Computed values

Task: estimate the r²SCAN result for rock-salt CaTe in Fm-3m, #225.
Answer: Poisson's ratio νH in the Hill approximation 0.231, longitudinal sound speed in the polycrystalline material 4.204 km s⁻¹, polycrystalline transverse sound velocity 2.488 km s⁻¹ and Debye temperature ΘD from the average sound velocity 256.9 K

Q: What does HSE06 give for cubic Be3 Se4 Zn1 in P-43m, #215 (remark: without LO-TO splitting)?
A: The highest optical phonon frequency at Γ is 559 1/cm.

Task: estimate the r²SCAN result for orthorhombic Pt1 V1 in Cmmm, #65 (remark: without LO-TO splitting).
Answer: highest optical phonon frequency at Γ 305 1/cm

Task: estimate the r²SCAN result for monoclinic F6 In2 Ti1 in C2/m, #12 (remark: doubtful: it relaxed to a cell whose proportions differ from the given one's by over 8%).
Answer: polycrystalline transverse sound velocity 1.210 km s⁻¹ and Debye temperature ΘD from the average sound velocity 153.5 K

Task: estimate the r²SCAN-L result for L12 ZrAl3 in Pm-3m, #221 (on the lattice of ZrPt3).
Answer: N(E) within ~0.2 eV of EF 0.453 states/eV per atom and ⟨vF⟩ 7.155 10⁵ m/s

Task: estimate the r²SCAN result for orthorhombic I4 In1 Rb3 in Cmmm, #65.
Answer: atomic volume 48.7 Å^3/atom

Task: estimate the r²SCAN result for triclinic Ag3 Cu1 Ge2 S4 Te2 in P1, #1.
Answer: E_f -0.26 eV per atom

Q: What does HSE06 give for tetragonal As1 Ga2 In1 Sb2 in I-4m2, #119 (remark: doubtful: it includes the strain energy of another functional's geometry)?
A: The E_f is -0.26 eV per atom.

Task: estimate the PBEsol result for orthorhombic Ag8 Hf1 Mg2 Ti1 in Immm, #71.
Answer: E_f -0.12 eV per atom

Q: What does PBEsol give for orthorhombic Br1 Cs2 I3 Pb1 in Immm, #71?
A: The average electron effective mass is 0.20 m_0.

Q: What does r²SCAN give for Mg3ZnO4 in Pmmm (-1.2% biaxial strain in the (001) plane)?
A: The average κL at 300 K is 24.05 W m-1 K-1 and the average lattice thermal conductivity of the isotopically pure crystal at 300 K is 25.08 W m-1 K-1.

Q: What does HSE03+SOC give for monoclinic Ta2 Ti1 W2 in C2/m, #12?
A: The atomic volume is 16.8 Å^3/atom.